Simulation summary

Task: estimate the r2SCAN+rVV10//rev-vdW-DF2 result for *CF₂ → *CF + *F over Cu(111) (remark: the same calculation in rev-vdW-DF2 missed its lab check).
Answer: barrier height from the adsorbed reactant to the transition state 0.64 eV

Q: What does rev-vdW-DF2 give for the reaction CHCHCHCHCH* → CHCHCHCCH* + H* on Ni/Si-terminated NiSi(010) (axes b < a < c) (remark: this method missed its lab check; the surface itself rearranges)?
A: The barrier height from the adsorbed reactant to the transition state is 1.22 eV.

Task: estimate the RPBE//rev-vdW-DF2 result for the reaction Ti(NH3)CpCl3* → Ti(NH2)CpCl3* + H* on N/Ti-terminated TiN(100).
Answer: barrier height from the adsorbed reactant to the transition state 0.73 eV

Task: estimate the rev-vdW-DF2 result for *CHNH → *HCN + *H over Ru(101̄5) (remark: this method missed its lab check).
Answer: barrier height from the adsorbed reactant to the transition state 1.03 eV

Task: estimate the optB88-vdW//rev-vdW-DF2 result for *SiHCH₃ → *SiCH₃ + *H over Mo(110) (remark: the same calculation in rev-vdW-DF2 missed its lab check; the saddle is mainly another motion than the bond's breaking).
Answer: barrier height from the adsorbed reactant to the transition state 0.24 eV

Task: estimate the rev-vdW-DF2 result for the reaction cyclo[C(CH3)CH2CH2CHCH]* → MeCpH* + H* on Ir(211) (MeCpH: 1-methylcyclopentadiene) (remark: this method missed its lab check).
Answer: barrier height from the adsorbed reactant to the transition state 0.10 eV

Task: estimate the rev-vdW-DF2 result for the reaction Ir(EtCp)(cod)* → Ir(cod)* + (EtCp)* on Si-terminated IrSi(011) (axes b < a < c) (cod: 1,5-cyclooctadiene) (remark: this method missed its lab check; the barrier may be far too high, as the path may not begin at the reactant's lowest pose; DFT didn't follow the whole path).
Answer: barrier height from the adsorbed reactant to the transition state 1.09 eV and Ea,app (from the gas-phase reactant) -0.29 eV

Q: What does r2SCAN+rVV10//rev-vdW-DF2 give for *CF₄ → *CF₃ + *F over Rh(111) (remark: the same calculation in rev-vdW-DF2 missed its lab check; the energy of spin polarization is rev-vdW-DF2's; may be too high, as its change with spin is borrowed; the slab's lower magnetic state isn't used)?
A: The barrier height from the adsorbed reactant to the transition state is 2.27 eV and the Ea,app (from the gas-phase reactant) is 2.03 eV.

Task: estimate the RPBE//rev-vdW-DF2 result for the decomposition of surface-bound CH₂NH₂ to surface-bound CH₂ and NH₂ on silicon-terminated CoSi₂(111).
Answer: barrier height from the adsorbed reactant to the transition state 0.63 eV

Task: estimate the rev-vdW-DF2 result for the cleavage of adsorbed Ti(CH₃)Cl into adsorbed Ti(CH₃) and one Cl adatom on the Si-terminated (021) face of TiSi₂ in the C49 structure (lattice constants ordered a < c < b) (remark: this method missed its lab check).
Answer: barrier height from the adsorbed reactant to the transition state 0.86 eV

Task: estimate the r2SCAN+rVV10//rev-vdW-DF2 result for the reaction Ni(iPr-dad)2* → Ni(iPr-dad)* + iPr-dad* on Ni-terminated δ-Ni2Si(100) (axes b < a < c) (iPr-dad: 1,4-diisopropyl-1,4-diazabutadiene) (remark: the same calculation in rev-vdW-DF2 missed its lab check; may include the slab's own magnetism).
Answer: barrier height from the adsorbed reactant to the transition state 1.15 eV

Q: What does rev-vdW-DF2 give for the reaction AlH(N(CH3)3)* → Al(N(CH3)3)* + H* on Al/Rh-terminated RhAl(110) (remark: this method missed its lab check)?
A: The barrier height from the adsorbed reactant to the transition state is 0.03 eV.